Calculated properties

1. diamond (carbon), Hg substitutional (Hg_C), net charge -2 e: r2SCAN (remark: such values missed their lab check; one k-point can split like atoms by about 0.3 eV) initial-state ΔE_B(C 1s) w.r.t. perfect crystal (avg. of 3 atoms at r = 1.9 Å from defect center, lower-valued of 2 site types at this r) -3.93 eV, initial-state chemical shift of the carbon 1s binding energy, referenced to the perfect lattice, for the atom with the higher value of 2 distinct kinds lying 1.9 Å from the centre of the defect -3.85 eV, C 1s ΔBE (initial state, defective minus perfect crystal, 11-atom average at 2.6 Å from the defect center) -1.63 eV
2. 4H-SiC (P63mc), Be on Si's site next to interstitial O, 4H polytype, charge -2, on the Si site with 4 C at 1.89 to 1.90 Å: r2SCAN (remark: such values missed their lab check) initial-state C 1s BE shift vs. pristine bulk (one atom, 1.9 Å from defect center) -2.15 eV, initial-state C 1s BE shift vs. pristine bulk (one atom, 2.0 Å from defect center) -0.47 eV, C 1s ΔBE (initial state, defective minus perfect crystal, 2-atom average at 2.2 Å from the defect center) -1.73 eV, initial-state Si 2p BE shift vs. pristine bulk (one atom, 2.6 Å from defect center) -0.63 eV, Si 2p ΔBE (initial state, defective minus perfect crystal, 2-atom average at 2.8 Å from the defect center) -0.99 eV, Si 2p ΔBE (initial state, defective minus perfect crystal, 2-atom average at 3.0 Å from the defect center) -0.99 eV